- diamond cubic Si [Fd-3m], Au on Si's site next to S on Si's site, charge -1, atom: Au with 3 Si at 2.34 Å and 1 S at 2.73 Å, part of the defect: r2SCAN ΔSCF (remark: such values missed their lab check, which had only other elements; the reference defect: the ground state's spin is unsure; one k-point can split like atoms by about 0.3 eV; the frozen core may make Au's shifts too large; less sure, as charge may have moved towards the hole) Au 4f BE shift referenced to the gold-on-silicon defect with charge -1 -0.94 eV, final-state contribution to the Au 4f core-level shift relative to Au on the Si site in charge state -1 0.15 eV